Calculated properties

* KRhTe$_{2}$ (space group P-3m1, no. 164), (10-10) slab, 14.1 Å thin film: DFT-PBEsol ionization potential 3.98 eV
* Na5HCl4 (space group I4/mmm), (100) surface, 3.9 Å film: WC ionization potential 5.14 eV
* titanium trisulfide, S$_\text{Ti}^{0}$ defect in a sheet, calculated in a cell of 32 atoms: rev-vdW-DF2 (remark: doubtful) ionization potential 5.27 eV
* Cd$_{4}$SnSe$_{5}$ (space group I4/mmm, no. 139), (100) slab, 8.0 Å thin film: DFT-HSE06 ionization potential 5.59 eV
* AsP$_{3}$, Se$_\text{As}$ defect in a sheet, 1 in every 12 substituted: TASK (remark: doubtful) ionization potential 5.32 eV
* HfTe5, sheet: DFT-r2SCAN ionization potential 4.98 eV
* Na4UO5 (space group I4/m), (001) surface, 9.2 Å film: r²SCAN+rVV10 ionization potential 4.27 eV
* Co$_{2}$Ge$_{3}$O$_{8}$ (space group C2/m, no. 12), (100) slab, 14.3 Å thin film: r²SCAN+rVV10 ionization potential 4.96 eV
* TlMnCl3 (space group Pnma), (010) surface, 7.5 Å film: DFT-HSE06 ionization potential 7.20 eV
* Fr$_{2}$ScAgCl$_{6}$ (space group Fm-3m, no. 225), (110) slab, 7.3 Å thin film: DFT-PBEsol ionization potential 6.61 eV
* Cu2HfS3 (space group C2/m), (110) surface, 10.8 Å film: SOGGA ionization potential 5.37 eV
* Mg$_{2}$Ga$_{2}$S$_{2}$Se$_{3}$ (space group P-3m1, no. 164), two-dimensional crystal, 2 layers thick: HSE06+D3 ionization potential 5.40 eV
* In$_{2}$AlAs$_{3}$ (space group P6$_{3}$mc, no. 186), (10-10) slab, 7.3 Å thin film: HISS ionization potential 5.59 eV
* titanium monosulfide (space group I4$_{1}$md, no. 109), (110) slab, 11.3 Å thin film: DFT-r2SCAN ionization potential 3.24 eV
* Ga$_{5}$As$_{3}$Sb$_{2}$ (space group I-4m2, no. 119), (100) slab, 4.1 Å thin film: MS-PBEl ionization potential 4.81 eV
* BiInO3 (space group Pnma), (001) surface, 5.6 Å film: DFT-HSE06 ionization potential 6.20 eV
* Fr$_{5}$Br$_{4}$I (space group Immm, no. 71), (100) slab, 10.5 Å thin film: TASK ionization potential 5.29 eV
* hexagonal yttrium oxide (space group P-3m1, no. 164), (10-11) slab, 22.1 Å thin film: DFT-r2SCAN ionization potential 1.89 eV
* silver tetrachloroaurate, Vac$_\text{Cl}^{0}$ defect (1-fold site) in a sheet, calculated in a cell of 36 atoms: r²SCAN+D3(BJ)-ATM ionization potential 6.98 eV
* HgIn4As4Se (space group R3m), (11-20) surface, 8.6 Å film: TM ionization potential 5.12 eV
* MgAl$_{2}$GeO$_{6}$ (space group C2/c, no. 15), (110) slab, 12.5 Å thin film: DFT-PBEsol ionization potential 6.44 eV
* Ga$_{3}$Al$_{2}$N$_{3}$P$_{2}$ (space group R3m, no. 160), (11-20) slab, 6.8 Å thin film: DFT-r2SCAN ionization potential 5.30 eV
* PBr5 (space group Pbcm), (010) surface, 8.8 Å film: HISS+SOC ionization potential 6.91 eV
* stannite-type Cu$_{2}$HgSiTe$_{4}$, (100) slab, 15.2 Å thin film: DFT-HSE06 ionization potential 5.00 eV